Simulation summary

BeAl$_{2}$SiN$_{4}$ in Pc was studied in HSE06, where its least vertical distance from the electrons' band to the next, near its edge, in HSE06, up to 5 eV equals 0.14 eV.

Within HSE06, TlPaO$_{3}$ in Pm-3m is found to have a least vertical distance from the electrons' band to the next, near its edge, in HSE06, up to 5 eV of 0.32 eV.

LaZn$_{2}$PN$_{4}$ in I-42m was studied in HSE06, where its least vertical distance from the electrons' band to the next, near its edge, in HSE06, up to 5 eV equals 1.45 eV.

ZnBeGe$_{2}$N$_{4}$ in Pc was studied in HSE06, where its least vertical distance from the electrons' band to the next, near its edge, in HSE06, up to 5 eV equals 1.87 eV.

Within HSE06, SrO$_{3}$ in Aea2 is found to have a least vertical distance from the electrons' band to the next, near its edge, in HSE06, up to 5 eV of 0.34 eV.

Ti3SnO8 in Immm was studied in HSE06, where its least vertical distance from the electrons' band to the next, near its edge, in HSE06, up to 5 eV equals 0.19 eV.

Within HSE06, Pb$_{6}$SnO$_{8}$ in F-43m is found to have a least vertical distance from the electrons' band to the next, near its edge, in HSE06, up to 5 eV of 0.81 eV.

Within HSE06, TlAsO$_{3}$ in R-3 is found to have a least vertical distance from the electrons' band to the next, near its edge, in HSE06, up to 5 eV of 0.68 eV.